Calculated properties

La3SiN3O2 (Fmm2)
functional: HSE06
calculated largest spacing between adjacent energy levels near the Fermi level: 2.491 eV
calculated energy gap between occupied and unoccupied states: 2.491 eV

MgHg3Te4 (I-42m), P substituting for Te, 1 in 16
functional: HSE06
calculated largest spacing between adjacent energy levels near the Fermi level: 0.783 eV
calculated energy gap between occupied and unoccupied states: 0.000 eV

AgNO$_{3}$ (R-3c)
functional: BEEF-vdW
calculated largest spacing between adjacent energy levels near the Fermi level: 2.001 eV
calculated energy gap between occupied and unoccupied states: 2.001 eV

MgCd4S5 (I-4m2), P substituting for S (site 2 of 3), 1 in 15
functional: HSE06
calculated largest spacing between adjacent energy levels near the Fermi level: 2.057 eV
calculated energy gap between occupied and unoccupied states: 0.000 eV